When a (110)-oriented surface of As3 Ga4 Ge1 (P4̄3m) is calculated with r2SCAN, the r2SCAN molecular adsorption energy of H₂O is -0.86 eV.
When the (001) surface of RhIrB2 (C2/m) is calculated with r2SCAN, the r2SCAN molecular adsorption energy of H₂O is -0.57 eV.
We ran r2SCAN on the (0001) surface of Nb2InC MAX phase (P63/mmc) and found that its r2SCAN molecular adsorption energy of H₂O is -0.76 eV.
When a (001)-oriented surface of C2 Hf1 Nb1 (P4/nmm) is calculated with r2SCAN, the r2SCAN molecular adsorption energy of H₂O is -0.60 eV.
We ran r2SCAN on a (010)-oriented surface of O2 Sb1 Tl1 (C2/c) and found that its r2SCAN molecular adsorption energy of H₂O is -0.17 eV.
We ran r2SCAN on a (150)-oriented surface of Ge2 Se1 Te2 (Cmc2₁) and found that its r2SCAN molecular adsorption energy of H₂O is -0.35 eV.
We ran r2SCAN on the (110) surface of V5S8 (C2/m) and found that its r2SCAN molecular adsorption energy of H₂O is -0.66 eV.
When a (010)-oriented surface of Fe1 Ga3 N3 O9 Zn8 (P1) is calculated with r2SCAN, the r2SCAN molecular adsorption energy of H₂O is -1.20 eV.
When a (001)-oriented surface of Au3 Co2 Nb3 (P4/mmm) is calculated with r2SCAN, the r2SCAN molecular adsorption energy of H₂O is -0.25 eV.
When a (010)-oriented surface of B3 Ni1 Sc1 (Cmcm) is calculated with r2SCAN, the r2SCAN molecular adsorption energy of H₂O is -0.68 eV.
We ran r2SCAN on a (110)-oriented surface of O6 Rh2 W1 (P4₂/mnm) and found that its r2SCAN molecular adsorption energy of H₂O is -1.40 eV.
We ran r2SCAN on a (112)-oriented surface of Ga3 La1 Ni1 (I4mm) and found that its r2SCAN molecular adsorption energy of H₂O is -0.75 eV.
We ran r2SCAN on the (110) surface of rock-salt MnN (Fm-3m) and found that its r2SCAN molecular adsorption energy of H₂O is -0.67 eV.
We ran r2SCAN on the (110) surface of Ta5Zn (Cmmm) and found that its r2SCAN molecular adsorption energy of H₂O is -1.19 eV.
When a (0001)-oriented surface of Au4 C3 Ta5 (P3̄m1) is calculated with r2SCAN, the r2SCAN molecular adsorption energy of H₂O is -0.29 eV.
When a (201)-oriented surface of Ir3 Si1 (P4/mbm) is calculated with r2SCAN, the r2SCAN molecular adsorption energy of H₂O is -0.65 eV.
We ran r2SCAN on the (0001) surface of Zr3C2Sb2 (R-3m) and found that its r2SCAN molecular adsorption energy of H₂O is -0.11 eV.
We ran r2SCAN on a (010)-oriented surface of Ge7 Re3 (Cmcm) and found that its r2SCAN molecular adsorption energy of H₂O is -0.22 eV.
When a (111)-oriented surface of Ir3 Tc1 (Pm3̄m) is calculated with r2SCAN, the r2SCAN molecular adsorption energy of H₂O is -0.73 eV.
When a (412)-oriented surface of Pd13 Tl3 (Pmm2) is calculated with r2SCAN, the r2SCAN molecular adsorption energy of H₂O is -0.43 eV.
When the (001) surface of MnCo2Sn3 (Cmmm) is calculated with r2SCAN, the r2SCAN molecular adsorption energy of H₂O is -0.51 eV.
We ran r2SCAN on a (130)-oriented surface of Al1 Hf3 N1 (Cmcm) and found that its r2SCAN molecular adsorption energy of H₂O is -1.03 eV.
We ran r2SCAN on a (001)-oriented surface of As6 Cu1 Ga1 Mg1 Sn3 (P2₁) and found that its r2SCAN molecular adsorption energy of H₂O is -1.12 eV.
When a (0001)-oriented surface of As2 C3 Nb2 Ta2 (P3̄m1) is calculated with r2SCAN, the r2SCAN molecular adsorption energy of H₂O is -0.19 eV.
When a (110)-oriented surface of Bi1 Li2 Rh1 (F4̄3m) is calculated with r2SCAN, the r2SCAN molecular adsorption energy of H₂O is -1.00 eV.
We ran r2SCAN on the (100) surface of NbNi4IrCuTe2 (C2/m) and found that its r2SCAN molecular adsorption energy of H₂O is -0.40 eV.
When a (010)-oriented surface of Cd8 K16 O1 Te15 (Pmn2₁) is calculated with r2SCAN, the r2SCAN molecular adsorption energy of H₂O is -0.62 eV.
When a (100)-oriented surface of Al1 Ge2 Mg1 Rb2 (Pmma) is calculated with r2SCAN, the r2SCAN molecular adsorption energy of H₂O is -0.81 eV.
When a (001)-oriented surface of O4 Pb1 Sn1 Zn4 (P1) is calculated with r2SCAN, the r2SCAN molecular adsorption energy of H₂O is -0.70 eV.
We ran r2SCAN on a (0001)-oriented surface of Pt1 Ru3 (R3̄m) and found that its r2SCAN molecular adsorption energy of H₂O is -0.26 eV.
We ran r2SCAN on a (0001)-oriented surface of Au1 N1 Ta1 Ti1 (P3̄m1) and found that its r2SCAN molecular adsorption energy of H₂O is -0.29 eV.
When the (001) surface of NiCu47Ge6 (Pm) is calculated with r2SCAN, the r2SCAN molecular adsorption energy of H₂O is -0.62 eV.